hydroxylated monoclinic HfO2(-111) surface (2.3 terminal OH/nm², 2.3 bridging OH/nm²), surface Hf atom (bonded to 6 O, and to O of the adsorbate; 1.6 Å below the adsorbate-free surface's top heavy atom; one of 2 alike) beside the adsorbed product of the step O-Ti(OiPr)3* + H2O → O-Ti(OH)(OiPr)2* + iPrOH (earlier: Ti(OiPr)4 binds at O-H and loses OiPr as iPrOH), surface coverage 0.76 nm⁻²
functional: HSE06 ΔSCF on r2SCAN+rVV10 geometries
remark: its lab check passed, but had no case like this; the product may have lower forms; less sure for a transition metal in a compound
Hf 4f7/2 core-level shift with respect to the substrate line: 0.15 eV